We ran r²SCAN+rVV10 with HSE06 band edges on Ir3Ge7(110) deposited on aluminum antimonide (110) (remark: this method failed a lab check: a barrier's change between two metals on one substrate) and found that its n-type SBH is 1.15 eV and its p-type SBH is 0.40 eV. We ran r²SCAN+rVV10 with HSE06 band edges on P4/nmm Ba2OTe(001) on I222 Ag2BaSnSe4(001) and found that its valence band discontinuity ΔEv (positive if higher in Ba2OTe) is -0.71 eV and its conduction band discontinuity ΔEc (positive if higher in Ba2OTe) is 0.84 eV. We ran r²SCAN+rVV10 on Al(001) on Al-ended Ta2AlC(0001) (211 MAX structure) (remark: this method failed its lab check) and found that its ideal work of separation (W_sep) is 2.53 J m⁻², its adhesion work (no more than twice the surface energy of the metal) is 2.39 J m⁻² and its contact angle (CA) is 0 degrees. We ran r²SCAN with HSE06 band edges on the TiPt8/cadmium selenide (0001) interface (remark: this method failed its lab check) and found that its n-type SBH is -0.17 eV and its p-type SBH is 1.58 eV. We ran DFT (r2SCAN) on PtSi(110)/Si0.5Ge0.5(111) interface with interstitial H (2D concentration of 1.25×10¹⁴ atoms per cm²) (remark: another sort of site lies lower; an idealized interface; this method failed its lab check) and found that its energy to transfer the dopant from the Si0.5Ge0.5 interior to the interface is -1.58 eV, its energy to transfer the dopant from the PtSi interior to the interface is -1.50 eV and its ΔE for solute transfer (bulk Si0.5Ge0.5 → bulk PtSi) is -0.08 eV. When the iron monostannide/zinc oxide (10-10) interface is calculated with r²SCAN with HSE06 band edges (remark: this method failed its lab check), the n-type SBH is 0.01 eV and the p-type SBH is 2.49 eV. When crystalline ScTa on amorphous ZrO2 with 4.5 O/nm² between them is calculated with DFT (r2SCAN) (remark: a learned potential made the glass), the metal work function after separation from the dielectric is 3.419 eV and the unrelaxed W_sep is 4.445 J m⁻². We ran r²SCAN+rVV10 on a zinc tin arsenide (110)/gallium antimonide (110) heterostructure (remark: not checked against measurements) and found that its valence band discontinuity ΔEv (positive if higher in ZnSnAs2) is -0.46 eV and its conduction band discontinuity ΔEc (positive if higher in ZnSnAs2) is -0.48 eV.